Calculated properties

Compound & System & Method & Remark & Bond distance R(Al–N) [Å] & Bond distance R(Al–C) [Å] & Shortest Al(adsorbate)–O(surface) bond length [Å] & Longest Al–O bond length to the surface [Å] & Height z (z = 0 at the top heavy atom of the adsorbate-free surface) [Å] \\
\hline
α-cristobalite SiO2(101) with 4.9 single silanols per nm² & Al atom (in CH6AlN2; bonded to N and C, and to 2 O of the surface) of the adsorbed product of the step O-AlMe2* + N2H4 → O-AlMe(NHNH2)* + CH4 (earlier: AlMe3 monomer binds at O-H and loses Me as CH4), coverage 0.61 per nm² & r2SCAN+rVV10 & the product may have lower forms & 1.88 & 1.94 & 1.73 & 1.90 & 0.8 \\